r²SCAN gives orthorhombic La$_3$SnO$_2$ in #69 a length of lattice vector a of 6.822 Å, a length of lattice vector b of 6.826 Å, a c of 12.24 Å, a crystal density of 6.610 g/cc, a mean NN distance of 2.605 Å and an average distance from Sn to its 22 nearest neighbors of 3.894 Å.
PET-OMat-S (machine-learned potential) predicts that TiMnCoSn in F-43m (-1.5% biaxial strain in the (001) plane) (remark: without LO-TO splitting) has a maximum zone-center phonon frequency (no LO-TO splitting) of 264 1/cm.
LDA gives tetragonal Al$_2$Se$_2$Te in #109 ([100] axis strained uniaxially by -1.5%) a calculated bandgap energy of 2.33 eV.
optB88-vdW gives tetragonal CaAl$_2$Se$_4$ in #97 (remark: doubtful) an average electron effective mass of 0.39 m0.